| Formula | System | Theory | net Bader charge of Cs [e] | Minimum Cs–N separation [Å] |
|---|---|---|---|---|
| one Cs atom on free-standing graphene with a divacancy whose 4 rim atoms are replaced by N | where it lands | r2SCAN+rVV10 | 0.87 | 2.92 |